## zinc-blende CdTe in F-43m, Al substituting for Cd, 1 in 16
PET-OMat-S (machine-learned potential) results
substitutional energy: 0.32 eV

## InAlN2 in I-42d, Sn_In, +1.2% biaxial strain in the (001) plane (indexed on the ordered cell), 1 in 8
MACE-MPA-0 (machine-learned potential) results
substitutional energy: 0.07 eV

## Cd3ZnTe4 in P-43m, Au_Zn, substitution level 1/4
DFT-PBEsol results
substitutional energy: 1.28 eV

## SrIr2 in Fd-3m, Ni_Ir, substitution level 1/16
MACE-MPA-0 (machine-learned potential) results
substitutional energy: 0.14 eV

## Y4ZnP4O in P-43m, Cl substituting for O, 1 in 4
SevenNet-0+D3(BJ) (machine-learned potential) results
substitutional energy: 4.26 eV

## BaPt2S3 in P4_12_12, Sr_Ba, substitution level 1/4
DFT-PBE results
substitutional energy: 0.34 eV

## PbSn2O3 in P4/nmm, In_Sn (site 2 of 2), substitution level 1/8
rev-vdW-DF2 results
substitutional energy: 0.59 eV

## ThCr2Si2-type BaPd2As2, Y_Ba, substitution level 1/5
PET-MAD-S 1.6 (machine-learned potential) results
substitutional energy: 0.03 eV

## Ti3Si3N8 in P-6, Al substituting for Ti, 1 in 6
DFT-PBEsol results
substitutional energy: 1.68 eV

## fcc Ni, Fe_Ni, substitution level 1/27
DFT-PBE results
substitutional energy: -0.42 eV

## SnSi3Ge4 in Amm2, Al_Sn, doped at 1 in 4, biaxially strained by -2% in the (001) plane
DFT-PBE results
substitutional energy: -0.20 eV

## K2SnGeSb2 in P3m1, In_Sn (site 1 of 2), substitution level 1/8
DFT (LDA) results
remark: doubtful: it includes the strain energy of another functional's geometry
substitutional energy: 0.53 eV